{"compound": "Lu2Ru0.5Sn1.5O7", "space_group": "Fd-3m", "system": "random alloy", "method": "r2SCAN", "mean nearest neighbour distances (Ru–O) [Å]": 2.00, "mean nearest neighbour distances (Sn–O) [Å]": 2.04}
{"compound": "Y0.246Ho0.754N", "space_group": "#225", "system": "random alloy", "method": "r2SCAN", "mean nearest neighbour distances (Y–N) [Å]": 2.44, "mean nearest neighbour distances (Ho–N) [Å]": 2.43}
{"compound": "V0.75Mn0.25B2", "space_group": "P6/mmm", "system": "random alloy", "method": "r2SCAN", "mean nearest neighbour distances (V–B) [Å]": 2.30, "mean nearest neighbour distances (Mn–B) [Å]": 2.30}
{"compound": "Ta0.25Cr0.75", "space_group": "#229", "system": "random alloy", "method": "r2SCAN", "mean nearest neighbour distances (Ta–Ta) [Å]": 2.73, "mean nearest neighbour distances (Ta–Cr) [Å]": 2.67, "mean nearest neighbour distances (Cr–Cr) [Å]": 2.62}
{"compound": "Cd0.932Ge0.068Se", "space_group": "P63mc", "system": "random alloy", "method": "r2SCAN+rVV10", "mean nearest neighbour distances (Cd–Se) [Å]": 2.64, "mean nearest neighbour distances (Ge–Se) [Å]": 2.70}
{"compound": "TaIr1.5Co1.5", "space_group": "Pm-3m", "system": "random alloy", "method": "r2SCAN", "mean nearest neighbour distances (Ta–Ir) [Å]": 2.70, "mean nearest neighbour distances (Ta–Co) [Å]": 2.66, "mean nearest neighbour distances (Ir–Ir) [Å]": 2.71, "mean nearest neighbour distances (Ir–Co) [Å]": 2.67, "mean nearest neighbour distances (Co–Co) [Å]": 2.66}
{"compound": "Sr2V0.467Rh0.533O4", "space_group": "#139", "system": "random alloy", "method": "r2SCAN+U", "mean nearest neighbour distances (V–O) [Å]": 1.89, "mean nearest neighbour distances (Rh–O) [Å]": 2.01}
{"compound": "CuAl0.125Ga0.875S2", "space_group": "#122", "system": "random alloy", "method": "r2SCAN", "mean nearest neighbour distances (Al–S) [Å]": 2.27, "mean nearest neighbour distances (Ga–S) [Å]": 2.29}
{"compound": "In3Sc3WO12", "space_group": "#148", "system": "random alloy", "method": "r2SCAN", "mean nearest neighbour distances (In–O) [Å]": 2.19, "mean nearest neighbour distances (Sc–O) [Å]": 2.14}
{"compound": "(Ga0.9375Lu0.0625)2O3", "space_group": "#12", "system": "random alloy", "method": "r2SCAN", "mean nearest neighbour distances (Ga–O) [Å]": 1.94, "mean nearest neighbour distances (Lu–O) [Å]": 2.12}
{"compound": "Zr2Si0.5Co0.5", "space_group": "#140", "system": "random alloy", "method": "r2SCAN", "mean nearest neighbour distances (Zr–Si) [Å]": 2.81, "mean nearest neighbour distances (Zr–Co) [Å]": 2.78, "mean nearest neighbour distances (Si–Si) [Å]": 2.79, "mean nearest neighbour distances (Si–Co) [Å]": 2.64, "mean nearest neighbour distances (Co–Co) [Å]": 2.64}
{"compound": "CaSn0.75Ru0.25O3", "space_group": "Pnma", "system": "random alloy", "method": "r2SCAN", "mean nearest neighbour distances (Sn–O) [Å]": 2.06, "mean nearest neighbour distances (Ru–O) [Å]": 2.01}
{"compound": "Sr2V0.467Co0.533O4", "space_group": "#139", "system": "random alloy", "method": "r2SCAN+U", "remark": "One of its two starts of the spins gave no result, and may have been far lower, so its energies are only upper limits", "mean nearest neighbour distances (V–O) [Å]": 1.89, "mean nearest neighbour distances (Co–O) [Å]": 1.99}
{"compound": "B0.933Ga0.067P", "space_group": "#186", "system": "random alloy", "method": "r2SCAN", "mean nearest neighbour distances (B–P) [Å]": 1.98, "mean nearest neighbour distances (Ga–P) [Å]": 2.22}
{"compound": "(Bi0.75Cr0.25)2Te3", "space_group": "#166", "system": "random alloy", "method": "r2SCAN+rVV10", "mean nearest neighbour distances (Bi–Te) [Å]": 3.15, "mean nearest neighbour distances (Cr–Te) [Å]": 2.83}
{"compound": "Ru0.5Ir0.5O2", "space_group": "#136", "system": "random alloy", "method": "r2SCAN", "mean nearest neighbour distances (Ru–O) [Å]": 1.97, "mean nearest neighbour distances (Ir–O) [Å]": 1.98}
{"compound": "Y3ScIr7Ge6", "space_group": "Im-3m", "system": "random alloy", "method": "r2SCAN", "mean nearest neighbour distances (Y–Ir) [Å]": 2.95, "mean nearest neighbour distances (Y–Ge) [Å]": 3.00, "mean nearest neighbour distances (Sc–Ir) [Å]": 2.90, "mean nearest neighbour distances (Sc–Ge) [Å]": 2.96}
{"compound": "Ti3Si0.214Ge0.786C2", "space_group": "P63/mmc", "system": "random alloy", "method": "r2SCAN", "mean nearest neighbour distances (Ti–Si) [Å]": 2.73, "mean nearest neighbour distances (Ti–Ge) [Å]": 2.74, "mean nearest neighbour distances (Si–Si) [Å]": 3.03, "mean nearest neighbour distances (Si–Ge) [Å]": 3.07, "mean nearest neighbour distances (Ge–Ge) [Å]": 3.10}
{"compound": "Y0.5Sr0.5B6", "space_group": "#221", "system": "random alloy", "method": "r2SCAN", "mean nearest neighbour distances (Y–B) [Å]": 3.03, "mean nearest neighbour distances (Sr–B) [Å]": 3.05}
{"compound": "Pb0.25Mn0.75Se", "space_group": "#225", "system": "random alloy", "method": "r2SCAN+rVV10", "mean nearest neighbour distances (Pb–Se) [Å]": 2.97, "mean nearest neighbour distances (Mn–Se) [Å]": 2.76}
{"compound": "Pt0.933Ag0.067S", "space_group": "#131", "system": "random alloy", "method": "r2SCAN", "mean nearest neighbour distances (Pt–S) [Å]": 2.32, "mean nearest neighbour distances (Ag–S) [Å]": 2.45}
{"compound": "LuNb0.9Ta0.1O4", "space_group": "#15", "system": "random alloy", "method": "r2SCAN", "mean nearest neighbour distances (Nb–O) [Å]": 1.89, "mean nearest neighbour distances (Ta–O) [Å]": 1.89}
{"compound": "Sn0.743Ba0.257Te", "space_group": "#225", "system": "random alloy", "method": "r2SCAN+rVV10", "mean nearest neighbour distances (Sn–Te) [Å]": 3.24, "mean nearest neighbour distances (Ba–Te) [Å]": 3.41}
{"compound": "Zn0.5Mg0.5V2O4", "space_group": "I41/a", "system": "random alloy", "method": "r2SCAN+U", "mean nearest neighbour distances (Zn–O) [Å]": 1.97, "mean nearest neighbour distances (Mg–O) [Å]": 1.97}
{"compound": "Sc0.5Ti0.5Te", "space_group": "#194", "system": "random alloy", "method": "r2SCAN+rVV10", "mean nearest neighbour distances (Sc–Te) [Å]": 2.92, "mean nearest neighbour distances (Ti–Te) [Å]": 2.88}
{"compound": "Pd4S0.5Se0.5", "space_group": "#114", "system": "random alloy", "method": "r2SCAN", "mean nearest neighbour distances (Pd–S) [Å]": 2.42, "mean nearest neighbour distances (Pd–Se) [Å]": 2.49}
{"compound": "Ni1.5Pd1.5B", "space_group": "#62", "system": "random alloy", "method": "r2SCAN", "mean nearest neighbour distances (Ni–B) [Å]": 2.04, "mean nearest neighbour distances (Pd–B) [Å]": 2.17}
{"compound": "Co2Fe0.25Ta0.75Ga", "space_group": "#225", "system": "random alloy", "method": "r2SCAN", "mean nearest neighbour distances (Co–Fe) [Å]": 2.50, "mean nearest neighbour distances (Co–Ta) [Å]": 2.55}
{"compound": "Gd0.375Bi0.625VO4", "space_group": "I41/amd", "system": "random alloy", "method": "r2SCAN", "mean nearest neighbour distances (Gd–O) [Å]": 2.41, "mean nearest neighbour distances (Bi–O) [Å]": 2.44}
{"compound": "CdSTe (Te content 62.5%)", "space_group": "#186", "system": "random alloy", "method": "r2SCAN+rVV10", "mean nearest neighbour distances (Cd–S) [Å]": 2.57, "mean nearest neighbour distances (Cd–Te) [Å]": 2.81}
{"compound": "AlSbP (P content 25.5%)", "space_group": "#216", "system": "random alloy", "method": "r2SCAN+rVV10", "mean nearest neighbour distances (Al–Sb) [Å]": 2.65, "mean nearest neighbour distances (Al–P) [Å]": 2.42}
{"compound": "(Ga0.875Y0.125)2O3", "space_group": "#12", "system": "random alloy", "method": "r2SCAN", "mean nearest neighbour distances (Ga–O) [Å]": 1.95, "mean nearest neighbour distances (Y–O) [Å]": 2.19}